DFT results

AlH(CH₃)₂F on Al-terminated RuAl(100) with 13.0 F atoms per nm² preadsorbed, 1.07 nm² cell | RPBE//rev-vdW-DF2 (remark: the same calculation in rev-vdW-DF2 missed its lab check on clean surfaces; the surface itself rearranges; the layer rearranges into a higher form than its reference, and a lower one may exist; it binds differently on the clean surface) | adsorption energy penalty vs. the clean surface (positive = weaker binding) 2.63 eV
SiH₄* → SiH₃* + H* on Si-terminated C54-TiSi₂(111) with 10.3 Cl/nm² preadsorbed, 1.36 nm² cell | rev-vdW-DF2 (remark: this method missed its lab check on clean surfaces' barriers; the layer has a lower arrangement that the search missed; the surface itself rearranges; counts from the reactant's rearranged layer; the top may be too high, as its layer is in a higher form than the reactant's; may include a further rebuilding of the surface) | transition-state energy relative to the gas-phase reactant 0.79 eV
one Cr atom on free-standing graphene with a 21.8° tilt boundary of pentagons and heptagons, at the transition state for passing through | r2SCAN+rVV10 | atom–sheet distance, measured from the sheet's mid-plane 0.10 angstrom | Bader charge on the Cr atom 1.26 e | μ_Cr (Hirshfeld) 2.50 μ_B | net magnetic moment (spin) 3.01 μ_B | minimum Cr–C separation 1.79 angstrom | E_def(sheet) 8.21 eV
H-covered Si(001)-2×1, with one Ga atom just under the site, reaction H* + H* → H2(g) (recombinative desorption) at neighbouring atoms of two dimers in one row (Si-H and Si-H), 2.36 nm² cell | r2SCAN+rVV10 | transition-state interatomic distance of the H–H bond made in the reaction 0.92 angstrom | TS bond length of the shorter of the two Si–H bonds that are cleaved 1.94 angstrom | TS bond length of the longer of the two Si–H bonds that are cleaved 1.95 angstrom | lower bound on the size of the imaginary frequency along the reaction coordinate at the TS 908 cm^-1